Calculated properties

compound; symmetry; case; method; result; lab value
coesite (SiO2); C2/c; +1% equibiaxial strain in (010), other strain components zero; PBEsol; "lowest ω_opt(Γ) (< 0 if imaginary) 71.67 cm^-1; average electronic part of the relative permittivity 2.664; long-wavelength index of refraction (isotropic average) 1.632"; "unstrained SiO2 (amorphous): electronic permittivity = 2.25; unstrained SiO2 (coesite, monoclinic, C2/c): refractive index = 1.599 (at 589 nm)"
Mg6ZrO8; Fm-3m; -; vdW-DF2; lowest ω_opt(Γ) (< 0 if imaginary) 131.6 cm^-1; -